| formula | system | method | remark | mean harmonic wavenumber weighted by IR intensity [cm-1] |
|---|---|---|---|---|
| hydroxylated (101) face of α-cristobalite SiO2 with 4.9 OH nm⁻² present as single silanols | band of the bend of OH bonded to Hf and Si (mixed with the bend of OH bonded to Hf; Hf-O stretch of OH bonded to Hf; the lower in wavenumber of 2 such; 2 modes per cell) at the reacting site before the step Hf-O-H* + SiMe3(NMe2) → Hf-O-SiMe3* + HNMe2 (earlier: HfCl4 binds at O-H and loses Cl as HCl, then H2O replaces the grafted group's Cl with OH, releasing HCl (three times)), 1.6 nm² cell | rev-vdW-DF2 | such values missed their lab check in r2SCAN+rVV10; less sure, as it couples to atoms that were held | 517 |
| NH2/NH-terminated β-Si3N4(0001) (6.0 NH2 nm⁻², 6.0 NH nm⁻²) | band of the Si-N stretch of NH2 bonded to Si (mixed with the motion of the slab's own bonds; 9 modes per cell), 1.5 nm² cell | rev-vdW-DF2 | such values missed their lab check in r2SCAN+rVV10 | 804 |